Calculations on GdHS in P-6m2 with PBE yield a largest atomic moment of 6.76 μB, a magnetisation of 0.00 T and a lead of parallel spins over the best other order of -4 meV per magnetic atom.